First-principles data

With transition-state theory on optB88-vdW//r²SCAN+rVV10, we obtain for the reaction C8H11O2Si* + H2O → C8H12O3Si + H* at a full inhibitor layer of trimethoxy(phenyl)silane (bound by SiPh(OMe)3 + H* → SiC8H11O2* + CH4O; 2.1 per nm²) on a-SiO2 with an OH site density of 4.1 sites/nm² (1.45 nm² supercell, gas pressure 10 Pa) (remark: r2SCAN+rVV10 missed its lab check on layers' densities and losses; a higher saddle may lie on the way; one patch of a glass that a learned potential made; the slab has a lower form) a log10 of the net rate per site in s⁻¹, ignoring competing reactions (150 °C) of -11.0, a log10 of the net rate per site in s⁻¹, ignoring competing reactions (250 °C) of -8.9, a log10 of the net rate per site in s⁻¹, ignoring competing reactions (350 °C) of -7.4 and a log10 of the net rate per site in s⁻¹, ignoring competing reactions (450 °C) of -6.4.
With HSE06-D3(BJ)//r²SCAN+rVV10, we obtain for the reaction O-[C3H9Si]* + MoO2Cl2 → O-MoOCl2(O[C3H9Si])* at a full inhibitor layer of (dimethylamino)trimethylsilane (bound by SiMe3(NMe2) + H* → SiC3H9* + C2H7N; 3.1 per nm²), less one molecule per cell, on surface-hydroxylated (-111)-oriented monoclinic HfO2 carrying 2.3 terminally bound and 2.3 bridged OH per nm² (1.31 nm² supercell) (remark: not checked against measurements; the reference layer relaxed to a lower form) a reaction energy (from the separated reactants to the adsorbed products) of -2.09 eV.
With transition-state theory on rev-vdW-DF2//r²SCAN+rVV10, we obtain for trihydrido(trimethylamine)aluminium adsorbed on pristine TiN(100) (1.16 nm² supercell) (remark: not checked against measurements; its electronic state is in doubt) a Arrhenius activation energy of molecular desorption (250 °C) of 1.74 eV, a log10 of the rate constant of molecular desorption in s⁻¹ (150 °C) of -2.9, a log10 of the rate constant of molecular desorption in s⁻¹ (250 °C) of 1.1, a log10 of the rate constant of molecular desorption in s⁻¹ (350 °C) of 3.7 and a log10 of the rate constant of molecular desorption in s⁻¹ (450 °C) of 5.7.
With r²SCAN+rVV10, we obtain for trichloro(cyclopentadienyl)hafnium adsorbed on native-oxide model for ruthenium consisting of a disordered RuO2 layer on Ru(0001) with 3.8 OH per square nanometre (1.57 nm² supercell) (remark: not checked against measurements; a structure isn't fully relaxed; includes a change of the surface's moments; one patch of a glass that a learned potential made) a molecular adsorption energy (negative if bound) of -2.33 eV.
With rev-vdW-DF2//r²SCAN+rVV10, we obtain for the reaction [C4H11O3Si]H* + MoCl5 → [C4H11O3Si]MoCl4* + HCl at a full inhibitor layer of butyltrihydroxysilane (bound by Si(nBu)(OH)3 → SiC4H11O3* + ½ H2; 5.2 per nm²) on bare molybdenum(110) (1.54 nm² supercell) (remark: not checked against measurements; an unconfirmed saddle; the reference layer relaxed to a lower form) a transition-state energy (relative to the separated reactants) of 0.30 eV.
With optB88-vdW//r²SCAN+rVV10, we obtain for the reaction Ru(tmm)(CO)3 → Ru(tmm)(CO)2* + CO (Ru(tmm)(CO)3 = tricarbonyl(trimethylenemethane)ruthenium) at a full inhibitor layer of ethanol (bound by EtOH + OH* → C2H5O* + H2O; 3.4 per nm²) on OH-terminated a-MoO3 (4.1 OH/nm²) as a model for molybdenum native oxide (1.46 nm² supercell) (remark: not checked against measurements; a structure isn't fully relaxed; one patch of a glass that a learned potential made) a reaction energy (from the separated reactants to the adsorbed products) of 0.19 eV and a reaction energy (from the separated reactants to the separated products) of 0.46 eV.
Calculations on tetrakis(dimethylamido)hafnium adsorbed on a full inhibitor layer of phenol (bound by phenol → C6H5O* + ½ H2; 2.5 per nm²), less one molecule per cell, on bare ruthenium(0001) (1.57 nm² supercell, gas pressure 10 Pa) with transition-state theory on r²SCAN+rVV10 (remark: not checked against measurements; with estimated vibrations) yield a log10 of the equilibrium fractional coverage by the intact molecule, ignoring reactions (250 °C) of -5.1.
Calculations on the reaction MoCl5 → MoCl5* (in which the surface's Si-Si bond parts) on Si(110) surface with each topmost Si atom capped by one hydrogen atom (1.25 nm² supercell) with r²SCAN+rVV10 yield a length of the new Cl-Si bond in the product of 2.16 Å.